First-principles data

With r2SCAN, we obtain for DyCo6Ge6 in P6/mmm a per cent change in a-axis length for a unit-cell volume change of 1 per cent of 0.38 and a Δc/c0 in percent at a ΔV/V0 of 1% of 0.24.
With r2SCAN, we obtain for GaZrSbO6 in P4_2nm a stiffness matrix element C11 of 270 GPa, a stiffness matrix element C12 of 174 GPa, a stiffness matrix element C13 of 152 GPa, a stiffness matrix element C33 of 430 GPa, a stiffness matrix element C44 of 99.6 GPa and a stiffness matrix element C66 of 196 GPa.
Calculations on SrMg2Al2N4 in Cm with r2SCAN yield a single-axis rms displacement u_rms (Sr, 298 K) of 0.079 angstrom, a single-axis rms displacement u_rms (Mg, 298 K) of 0.069 angstrom, a single-axis rms displacement u_rms (Al, 298 K) of 0.060 angstrom and a single-axis rms displacement u_rms (N, 298 K) of 0.068 angstrom.
Calculations on Hf2PSe2 in R-3m with PBEsol+SOC yield a ħω_p,a of 4.7 eV and an ωp (E ∥ c) of 1.7 eV.